Simulation summary

According to PBEsol, the (010) surface of Mg2La3Pt2AuIn (Amm2) (slab thickness = 19.7 Å) has a surface energy of 1.20 J m-2.
According to r2SCAN, the (100) surface of Y5PtS4 (I4/mmm) (slab thickness = 5.9 Å) has a N(E) within ~0.2 eV of E_F of 0.637 states/eV per atom.
According to PET-MAD-S 1.6 (machine-learned potential), YScAs (P4/nmm) has an elastic stiffness c44 of 62.01 GPa, a Hill-averaged Poisson ratio of 0.201, a longitudinal sound velocity v_l (polycrystalline) of 5.447 km/s, a transverse acoustic velocity v_T in polycrystalline form of 3.333 km/s and a Debye temperature Θ_D from the average sound velocity of 388.8 K.
At the PBEsol level, Li9Si2Ge (Immm) (remark: doubtful) shows an average distance from Ge to its 8 nearest neighbors of 2.676 Å.
According to r2SCAN, a (10-10) surface slab of Zr3Ir2PdAl3 (≈12-Å-thick layer, indices in the ordered crystal's lattice basis) has a N(E) within ~0.2 eV of E_F of 0.627 states/eV per atom.
According to r2SCAN, Sn5Ge2Si5 (P1) has a unit-cell edge length a of 4.210 Å, a cell length b of 7.314 Å and a c-axis lattice parameter of 11.10 Å.
At the LDA level, neutral V_Sb (next to 1 Al and 3 Ga) in InGa3AlSb5 (P1) (30-atom cell, chemical potentials of the pure elements) (remark: doubtful: it includes the strain energy of another functional's geometry) shows a ΔE_f of 3.29 eV.
According to HSE06, LiInW2O8 (C2/c) has a computed largest energy gap near the Fermi level of 4.732 eV and a computed E_gap (HOMO-LUMO) of 4.732 eV.
According to N12-SX, the (11-20) surface of InAl3As3Sb (P3m1) (6.2 Å film) has an E_vac − E_CBM of 4.11 eV.
In the lab, CeCu2Si2 (I4/mmm) shows a band gap of 0 eV (a metal, no gap). According to rev-vdW-DF2, CeCu2Si2 (I4/mmm) has a computed band gap of 0.00 eV.
According to HSE06, Ti_Ta in TaNbW4 (P-3m1) (substitution level 1/6) has a substitutional energy of 0.25 eV.
According to HISS, an atomically thin sheet of Ni5GaSe2 (I4/mmm) (1 monolayer) has a N(E) within ~0.2 eV of E_F of 0.279 states/eV per atom.
According to HSE06, Mg substituting for Ni in NiTa2O6 (P42/mnm) (1 in 4) has a computed largest energy gap near the Fermi level of 4.445 eV, a computed E_gap (HOMO-LUMO) of 4.445 eV, a net spin magnetisation per cell of 6 μ_B and a max. atomic spin moment m_s of 1.756 μ_B.
At the r2SCAN level, Se_Te (6-fold site) in K2Te3 (Pnma) (substitution level 1/24) shows a unit-cell edge length a of 16.20 Å, a cell length b of 10.16 Å, a c-axis lattice parameter of 4.690 Å, a ⟨d_NN⟩ (dopant site, 2-fold coordination) of 2.627 Å and a change in average atomic volume of -0.668 %.
At the r2SCAN level, Cr_Cu in stannite Cu2ZnGeSe4 (I-42m) (substitution level 1/8) shows a substitutional energy of 0.28 eV.
At the HSE06 level, the (10-10) surface of RbTlI2 (R-3m) (slab thickness = 4.3 Å) shows an E_vac − E_VBM of 5.80 eV.
At the WC level, CaCoMnGe2 (I-4m2) shows a magnetic moment per atom of 0.48 μB per atom.
At the PET-OMat-S (machine-learned potential) level, Cd3ZnSe4 (I-42m) shows an elastic stiffness c44 of 25.12 GPa, a Hill-averaged Poisson ratio of 0.328, a longitudinal sound velocity v_l (polycrystalline) of 3.645 km/s, a transverse acoustic velocity v_T in polycrystalline form of 1.846 km/s and a Debye temperature Θ_D from the average sound velocity of 202.4 K.
According to HSE06, YSc5Ni2Zn4 (C2/m) has a N(E) within ~0.4 eV of E_F of 0.520 states/eV per atom and a formation energy referenced to the Cmmm phases of Sc3NiZn2 and Y3NiZn2 of 10.38 meV per atom.
According to HSE06, Sr3CoC3P3 (P6_3/m) has a formation energy of -0.14 eV per atom.
According to PBEsol, the (100) surface of FrAuI2Cl (I4/mmm) (slab thickness = 4.1 Å) has a computed minimum direct band gap of 0.601 eV.
At the r2SCAN level, the (010) surface of Hf2CoSi2 (C2/m) (slab thickness = 7.7 Å) shows a WF of 4.40 eV.
At the r2SCAN level, Cd3AlGa2Bi3Te3 (Cm) shows a VRH shear modulus G of 19.32 GPa, a VRH-averaged elastic modulus E of 50.11 GPa, a formation energy referenced to the R3m phases of CdAlBiTe and CdGaBiTe of 1.316 meV per atom, a Hill-averaged Poisson ratio of 0.297, a longitudinal sound velocity v_l (polycrystalline) of 3.275 km/s and a transverse acoustic velocity v_T in polycrystalline form of 1.761 km/s.
At the MS1 level, Li2AlGaTe4 (Pc) (remark: doubtful: it includes the strain energy of another functional's geometry) shows a formation energy of -0.74 eV per atom.